* TiNbGe2Si2 (space group F222): r²SCAN+SOC formation energy per atom -0.4 eV/atom
* ordered Hg0.25Zn0.75S (space group P3m1): PBEsol formation energy per atom -0.6 eV/atom
* Pt3S2Se2Te2 (space group P3m1): HSE06+D3(BJ) (remark: doubtful: it relaxed to a cell whose proportions differ from the given one's by over 8%) formation energy per atom -0.4 eV/atom
* MgSc2SnN4 (space group I-42m): r2SCAN formation energy per atom -1.2 eV/atom
* B2SiGe3P2 (space group C2): HSE06 formation energy per atom -0.1 eV/atom
* Al2GaSbAs2 (space group P1): MACE-MPA-0 (machine-learned potential) formation energy per atom -0.3 eV/atom
* Ca3Ta2O8 (space group R-3m): MS-B86bl formation energy per atom -2.8 eV/atom
* ZnVN2 (space group R-3m): PET-OMAD-S (machine-learned potential) formation energy per atom -0.5 eV/atom
* GdSnC (space group P4/nmm): r2SCAN formation energy per atom 0.3 eV/atom
* ordered Mg0.25Zn0.75O (space group Pmm2): TM (remark: doubtful: it includes the strain energy of another functional's geometry) formation energy per atom -1.7 eV/atom
* Zn3Ga2O6 (space group R3m): r²SCAN+rVV10 formation energy per atom -1.8 eV/atom
* AlInGaBAs4 (space group Pm): r²SCAN+rVV10 formation energy per atom -0.2 eV/atom
* Ba3SiS4O (space group R3m): HSE06 formation energy per atom -2.1 eV/atom
* MgMoRh2 (space group P4/mmm): HSE06 (remark: doubtful: it includes the strain energy of another functional's geometry) formation energy per atom -0.4 eV/atom
* Cu3SbTe4 (space group I-42m): optB88-vdW formation energy per atom 0.0 eV/atom
* V2WTa2 (space group R-3m): SevenNet-l3i5 (machine-learned potential) formation energy per atom -0.1 eV/atom
* BeCuAgGeTe4 (space group I-4): LDA (remark: doubtful: it includes the strain energy of another functional's geometry) formation energy per atom -0.1 eV/atom
* CdMgSSe (space group P3m1): PBEsol+D3(BJ) formation energy per atom -0.9 eV/atom
* Pb5Hg2S6Se (space group Imm2): PET-OMat-S (machine-learned potential) formation energy per atom -0.3 eV/atom
* Sn2GePb5 (space group R3m): LDA (remark: doubtful: it includes the strain energy of another functional's geometry) formation energy per atom 0.3 eV/atom
* K2PdS2 (space group Cmc21): r²SCAN-L formation energy per atom -1.0 eV/atom
* La3Zn2Sn (space group P4/mmm): SG4 formation energy per atom -0.5 eV/atom
* CrGaV2O8 (space group C2/m): WC (remark: doubtful: it includes the strain energy of another functional's geometry) formation energy per atom -2.3 eV/atom
* CrMn2Pd (space group Fm-3m): r2SCAN formation energy per atom 0.1 eV/atom
* Ir3Li (space group P4/mmm): SevenNet-l3i5 (machine-learned potential) formation energy per atom 0.0 eV/atom
* Ta2WB6 (space group R-3m): rMS-RPBEl formation energy per atom -0.4 eV/atom
* TiCu4Al (space group F-43m): LDA formation energy per atom -0.1 eV/atom
* Fe3Co4Ge (space group P4/mmm): r2SCAN formation energy per atom -0.2 eV/atom
* FeCo4Ga3 (space group P4/mmm): HSE06 (remark: doubtful) formation energy per atom -0.2 eV/atom
* V2PdAgS4 (space group P-3m1): TM (remark: doubtful: it includes the strain energy of another functional's geometry) formation energy per atom -0.7 eV/atom
* ZrTiV2N2 (space group Pm): HSE06 (remark: doubtful: it includes the strain energy of another functional's geometry) formation energy per atom -1.1 eV/atom
* Pt2SO (space group Fmmm): LDA (remark: doubtful: it includes the strain energy of another functional's geometry) formation energy per atom -0.4 eV/atom